DFT results

scalar-relativistic Hartree-Fock run on an isolated pair of neutral Ar and Zn atoms, lowest electronic state found, relative to the separate atoms (remark: not checked against measurements) finished: two-body interaction energy at 1.8 Å separation = 4.955 eV, two-body interaction energy at 2 Å separation = 2.880 eV, two-body interaction energy at 2.2 Å separation = 1.775 eV, two-body interaction energy at 2.4 Å separation = 1.128 eV, two-body interaction energy at 2.6 Å separation = 0.725 eV, two-body interaction energy at 2.8 Å separation = 0.465 eV
r2SCAN+rVV10 run on SiH3Cl adsorbed on bare Ru(0001), coverage 0.99 per nm², reacted: split into SiCl (on Ru) and 3 × H (on Ru), 3 Si-H bonds opened finished: Ec^nl contribution to E_ads = -0.38 eV